Compound; Symmetry; Case; Functional; Result
stannite CuZn2InS4; I-42m, No. 121; -; HSE06 hybrid DFT; calculated band gap 2.05 eV
BaPt3In2; P6/mmm, No. 191; (20-21) surface; r2SCAN meta-GGA; surface energy 0.90 J/m2
Nb5Se2; I4/mmm, No. 139; (001) surface; vdW-DF3-opt2; surface energy 0.26 J/m2
La2PtCu; Pmc21; -; r2SCAN meta-GGA; "shear modulus 16 GPa; Young's modulus 45 GPa"
La4CoBi2; I4/mmm, No. 139; -; r2SCAN+rVV10; net moment 0.00 μB/atom
Ho5Os2Te2; Cmce, No. 64; (100) surface; r2SCAN meta-GGA; work function 3.80 eV
Sc6TcPd5; Cmmm, No. 65; -; r2SCAN meta-GGA; volume 17.6 Å³/atom
Hf2TiN3; P6_3mc, No. 186; -; r2SCAN meta-GGA; "shear modulus 172 GPa; Young's modulus 428 GPa"
Sc3Ge7; Cmmm; -; DFT (PBEsol); "density 6.07 g/cm³; energy above competing phases 27 meV/atom; states at Fermi level 0.31 per eV per atom"
Sc5Ge2Sb2; Cmce, No. 64; (100) surface; r2SCAN meta-GGA; work function 4.55 eV
Zr5InBi3; P63/mcm; (11-20) surface; r2SCAN meta-GGA; surface energy 1.09 J/m2
Ni2HfSi; P6_3/mmc, No. 194; -; DFT (PBEsol); volume 13.3 Å³/atom
MnTi3Se6; R-3, No. 148; -; r2SCAN+rVV10; "elongation of the equilibrium shape 1; flatness of the equilibrium shape 1.16; share of the equilibrium shape on its main form of face 42 %; mean surface energy of the equilibrium shape 0.61 J/m²; formation energy of a 5 nm particle -1.176 eV per atom; sphericity of the equilibrium shape 0.91"
CaMg7V8O16; P-1; -; HSE06 hybrid DFT; volume 9.8 Å³/atom
Hg2Nb2O7; Fd-3m, No. 227; -; r2SCAN+rVV10; "density 8.13 g/cm³; energy above competing phases -17 meV/atom; cohesive energy 5.21 eV/atom"
BaGaAlS4; P4/nbm, No. 125; -; TASK; calculated band gap 3.94 eV